According to PBE0-D3(BJ)//ωB97X-D3(BJ), gaseous FeCl(CO)2 (name: dicarbonylchloroiron) (remark: a ground state's spin is unsure) has a change in electronic energy from quartet to doublet of 0.35 eV.
According to B2GP-PLYP-D3(BJ)//ωB97X-D3(BJ), gaseous RhCl2Br⁻ (quartet, anion of: bromodichlororhodium) (remark: a ground state's spin is unsure) has a change in electronic energy from quartet to doublet of 0.01 eV.
According to r2SCAN-D4//ωB97X-D3(BJ), gaseous Co(SiH3)⁻ (quartet, anion of: (silyl)cobalt) (remark: the doublet is spin-contaminated, so the true gap may differ much; a ground state's spin is unsure) has a change in electronic energy from quartet to doublet of 0.07 eV.
According to B2GP-PLYP-D3(BJ)//ωB97X-D3(BJ), gaseous TaClBr2⁻ (quartet, anion of: dibromochlorotantalum) has a change in electronic energy from quartet to doublet of 0.20 eV.
According to ωB97M-V//ωB97X-D3(BJ), gaseous WH4⁻ (quartet, anion of: tungsten tetrahydride) (remark: the doublet is spin-contaminated, so the true gap may differ much) has a change in electronic energy from quartet to doublet of 0.30 eV.
According to r2SCAN-D4//ωB97X-D3(BJ), gaseous WBr4⁻ (quartet, anion of: tungsten tetrabromide) (remark: the doublet is spin-contaminated, so the true gap may differ much) has a change in electronic energy from quartet to doublet of 0.34 eV.
At the r2SCAN-D4//ωB97X-D3(BJ) level, gaseous FeCpMe(CO)⁺ (quartet, cation of: carbonyl(cyclopentadienyl)(methyl)iron) (remark: a ground state's spin is unsure) shows a change in electronic energy from quartet to doublet of 0.04 eV.
According to B2GP-PLYP-D3(BJ)//ωB97X-D3(BJ), gaseous Mo(OH)3 (name: trihydroxomolybdenum) (remark: the doublet is spin-contaminated, so the true gap may differ much) has a change in electronic energy from quartet to doublet of 0.62 eV.
According to PBE0-D3(BJ)//ωB97X-D3(BJ), gaseous MoCl3(NCMe)2 (name: bis(acetonitrile)trichloromolybdenum) has a change in electronic energy from quartet to doublet of 0.16 eV.
At the PBE0-D3(BJ)//ωB97X-D3(BJ) level, gaseous PdF2⁺ (quartet, cation of: palladium difluoride) (remark: a ground state's spin is unsure) shows a change in electronic energy from quartet to doublet of 0.13 eV.
At the ωB97M-V//ωB97X-D3(BJ) level, gaseous MoCp(OMe)⁺ (quartet, cation of: (cyclopentadienyl)(methoxo)molybdenum) (remark: the doublet is spin-contaminated, so the true gap may differ much) shows a change in electronic energy from quartet to doublet of 0.41 eV.
According to PBE0-D3(BJ)//ωB97X-D3(BJ), gaseous MoOCl (name: chlorooxomolybdenum) (remark: the doublet is spin-contaminated, so the true gap may differ much) has a change in electronic energy from quartet to doublet of 0.51 eV.
According to ωB97M-V//ωB97X-D3(BJ), gaseous Rh(Me-amd)⁻ (quartet, anion of: (N,N'-dimethylacetamidinato)rhodium) (remark: the doublet is spin-contaminated, so the true gap may differ much; a ground state's spin is unsure) has a change in electronic energy from quartet to doublet of -0.03 eV.
At the r2SCAN-D4//ωB97X-D3(BJ) level, gaseous TiEt (name: ethyltitanium) (remark: the doublet is spin-contaminated, so the true gap may differ much) shows a change in electronic energy from quartet to doublet of 0.46 eV.
According to r2SCAN-D4//ωB97X-D3(BJ), gaseous OsF3 (name: osmium trifluoride) (remark: the doublet is spin-contaminated, so the true gap may differ much) has a change in electronic energy from quartet to doublet of 0.38 eV.
According to r2SCAN-D4//ωB97X-D3(BJ), gaseous IrCl3(OH) (name: trichloro(hydroxo)iridium) has a change in electronic energy from quartet to doublet of 0.42 eV.